Calculated properties

We ran r²SCAN+rVV10 on a surface Hf atom (bonded to 5 O and N, and to F of the adsorbate; 1.2 Å below the adsorbate-free surface's top heavy atom) beside intact adsorbed MoF6 on aminated m-HfO<sub>2</sub>(001) with 3.8 bridging NH<sub>2</sub>/nm² and 3.8 bridging OH/nm² (coverage 0.95 per nm²) (remark: the surface is metastable, as it has a lower form; at best metastable, as a reacted form is lower) and found that its minimum Hf–O bond length is 2.00 Å, its longest Hf–O bond is 2.28 Å, its d(Hf–N) is 2.22 Å and its surface–adsorbate Hf–F bond length is 2.17 Å.